DFT results

1. MgLa₂Y [No. 119], (100) surface plane, film 7.4 angstroms in thickness: DFT-PBEsol average DOS within approximately ±0.2 eV of the Fermi level 1.553 states/eV per atom
2. PtNiS4 [P2/m], sheet, 2 layers: HSE06+D3(BJ) ionization potential 6.10 eV
3. In2Se [Cmcm]: DFT-PBEsol E_form -0.29 eV per atom
4. SrAgBi [R-3m], (11-20) surface, 5.0 Å film: DFT-r2SCAN (remark: doubtful: it includes the strain energy of another functional's geometry) surface formation energy 0.60 J/m2
5. Zr₃O [No. 167]: DFT-HSE06 (remark: doubtful: it includes the strain energy of another functional's geometry) E_form -1.48 eV per atom
6. Mg₅Sc₃ [No. 139], (100) surface plane, film 7.5 angstroms in thickness: DFT-r2SCAN ⟨dNN⟩ 3.042 Å, slab thickness between the outermost nuclei 5.264 Å, shortest interatomic contact 2.979 Å
7. KInSbH [No. 160], (11-20) surface plane, film 13.6 angstroms in thickness: DFT-r2SCAN surface formation energy 0.39 J/m2
8. Pb₆SSe₃Te₂ [No. 99], neutral S antisite on the Se site (S_Se) (site 3 of 3), supercell size: 24 atoms: DD-RSH-CAM+SOC calculated largest eigenvalue gap in the neighborhood of the Fermi level 0.296 eV, calculated energy gap between occupied and unoccupied states 0.296 eV